Simulation summary

Compound  Symmetry  Functional  Result
Zn2Cd4TeS5  No. 5  Stillinger-Weber (force field)  Voigt–Reuss–Hill shear modulus 36.90 GPa; isotropic Young's modulus in the Voigt–Reuss–Hill (VRH) scheme 93.32 GPa; highest Gamma-point phonon wavenumber of the calculated cell 430.4 1/cm; mixing energy relative to Cd2ZnTe3 and Cd2ZnS3 in the C2 structure 18.57 meV/atom; Hill-averaged Poisson ratio 0.264; longitudinal sound velocity v_l (polycrystalline) 4.848 km/s
LiNaH2  No. 123  PBEsol+D3(BJ)  Voigt–Reuss–Hill shear modulus 31.41 GPa; isotropic Young's modulus in the Voigt–Reuss–Hill (VRH) scheme 71.21 GPa; mixing energy relative to LiH and NaH in the Fm-3m structure 71.75 meV/atom